Simulation summary

compound & space group & system & method & CBM effective mass [m₀] \\
\hline
Sb2Se3 & Pnma & sheet, 1 layer & DFT (LDA) & 0.14 \\